Computed values

Task: estimate the PBEsol+D3 result for SbSeI (antimony selenide iodide) (No. 62) ([100] axis strained uniaxially by +1%) (remark: doubtful: it includes the strain energy of another functional's geometry).
Answer: E_strained − E_unstrained 0.988 meV atom⁻¹

Task: estimate the PBE result for Ge3Si3N8 (No. 6) ([100] axis strained uniaxially by -0.5%).
Answer: E_strained − E_unstrained 0.245 meV atom⁻¹ and tension-positive uniaxial stress -1.230 GPa

Q: What does PBEsol give for a 2D form of HfZrS4 (+1.5% equibiaxial in-plane strain)?
A: The E_strained − E_unstrained is 4.886 meV atom⁻¹ and the mean in-plane stress (σxx + σyy)/2 (negative in compression) is 1.352 N/m.

Task: estimate the PET-OMat-S (machine-learned potential) result for ZrTi3O8 (No. 21) (under uniaxial strain of -2.4% in the [001] direction, other dimensions fixed).
Answer: E_strained − E_unstrained 6.317 meV atom⁻¹ and tension-positive uniaxial stress -6.940 GPa

Task: estimate the r2SCAN result for Cd2Zn4S3Te3 (No. 8) (+3% biaxial strain in (001), no Poisson relaxation).
Answer: E_strained − E_unstrained 16.86 meV atom⁻¹ and average of the two in-plane principal stresses (tension taken as positive) 3.295 GPa

Q: What does PBE give for SnSiGe2 (P-4m2) (+1.2% uniaxial strain along [001])?
A: The E_strained − E_unstrained is 0.759 meV atom⁻¹ and the tension-positive uniaxial stress is 0.866 GPa.

Q: What does rigid-ion Morse (force field) give for MgCoTi2O6 (No. 146) ([1-100] axis strained uniaxially by +1.2%)?
A: The E_strained − E_unstrained is 1.158 meV atom⁻¹ and the tension-positive uniaxial stress is 2.905 GPa.

Task: estimate the PET-OMat-S (machine-learned potential) result for ScCo4Si (No. 187) ((0001) plane strained biaxially by +1.2%).
Answer: E_strained − E_unstrained 2.606 meV atom⁻¹ and average of the two in-plane principal stresses (tension taken as positive) 2.657 GPa

Q: What does GFN1-xTB (tight binding) give for Ti2CN (No. 164) ([0001] axis strained uniaxially by +0.75%)?
A: The E_strained − E_unstrained is 0.858 meV atom⁻¹ and the tension-positive uniaxial stress is 2.932 GPa.

Task: estimate the vdW-DF-cx result for CaSrNF (No. 160) ((0001) plane strained biaxially by +1%).
Answer: E_strained − E_unstrained 1.723 meV atom⁻¹ and average of the two in-plane principal stresses (tension taken as positive) 1.545 GPa

Task: estimate the PET-OMat-S+D3(BJ) (machine-learned potential) result for In3GaAlSb5 (No. 8) ((100) plane strained biaxially by +1.5%).
Answer: E_strained − E_unstrained 3.911 meV atom⁻¹ and average of the two in-plane principal stresses (tension taken as positive) 1.237 GPa

Q: What does MACE-MPA-0 (machine-learned potential) give for Al4P2BiSb (No. 25) ([010] axis strained uniaxially by +2.4%)?
A: The E_strained − E_unstrained is 3.031 meV atom⁻¹ and the tension-positive uniaxial stress is 1.588 GPa.

Q: What does PET-MAD-S 1.6 (machine-learned potential) give for Ta2O5 (ditantalum pentoxide) (No. 25) (under uniaxial strain of +3% in the [010] direction, other dimensions fixed)?
A: The E_strained − E_unstrained is 8.854 meV atom⁻¹ and the tension-positive uniaxial stress is 6.938 GPa.

Q: What does PBEsol give for SnSi11 (No. 21) (+1.6% biaxial strain in (001), no Poisson relaxation) (remark: doubtful)?
A: The E_strained − E_unstrained is 6.464 meV atom⁻¹.

Q: What does SevenNet-0 (machine-learned potential) give for La2AlNiO6 (No. 123) ((001) plane strained biaxially by +1%)?
A: The E_strained − E_unstrained is 2.077 meV atom⁻¹ and the average of the two in-plane principal stresses (tension taken as positive) is 2.874 GPa.

Q: What does SevenNet-l3i5 (machine-learned potential) give for MoFeB2 (No. 26) ((100) plane strained biaxially by +2%)?
A: The E_strained − E_unstrained is 9.755 meV atom⁻¹ and the average of the two in-plane principal stresses (tension taken as positive) is 8.224 GPa.

Q: What does optB88-vdW give for BeZnSeTe (No. 156) ((0001) plane strained biaxially by -0.75%)?
A: The E_strained − E_unstrained is 1.145 meV atom⁻¹ and the average of the two in-plane principal stresses (tension taken as positive) is -1.121 GPa.

Task: estimate the revPBE result for Mn2ZrTiO6 (R3) (+1.5% biaxial strain in the (0001) plane, other dimensions held) (remark: doubtful: it includes the strain energy of another functional's geometry).
Answer: E_strained − E_unstrained -31.11 meV atom⁻¹

Q: What does PBE+D3(BJ) give for Bi3Te2S (P-3m1) (-1.6% biaxial strain in the (0001) plane)?
A: The E_strained − E_unstrained is 3.622 meV atom⁻¹ and the average of the two in-plane principal stresses (tension taken as positive) is -1.181 GPa.

Q: What does PET-OMat-S (machine-learned potential) give for Pd3Ni3GeSi2 (No. 174) ((0001) plane strained biaxially by +2.4%)?
A: The E_strained − E_unstrained is 6.680 meV atom⁻¹ and the average of the two in-plane principal stresses (tension taken as positive) is 3.290 GPa.

Task: estimate the CHGNet 0.3.0+D3(BJ) (machine-learned potential) result for Cu3AgBr4 (No. 215) ((001) plane strained biaxially by -2%).
Answer: E_strained − E_unstrained 0.071 meV atom⁻¹ and average of the two in-plane principal stresses (tension taken as positive) -0.077 GPa

Q: What does SevenNet-0 (machine-learned potential) give for Sr2HfTiO6 (No. 38) (under uniaxial strain of -3% in the [010] direction, other dimensions fixed)?
A: The E_strained − E_unstrained is 9.895 meV atom⁻¹ and the tension-positive uniaxial stress is -8.103 GPa.

Task: estimate the PBEsol result for MgZnSiO4 (No. 74) ([010] axis strained uniaxially by +1.2%).
Answer: E_strained − E_unstrained 0.934 meV atom⁻¹ and tension-positive uniaxial stress 2.803 GPa

Q: What does PBE+D3 give for BiSb3SeTe5 (No. 8) ((100) plane strained biaxially by -3%)?
A: The E_strained − E_unstrained is 13.83 meV atom⁻¹ and the average of the two in-plane principal stresses (tension taken as positive) is -2.324 GPa.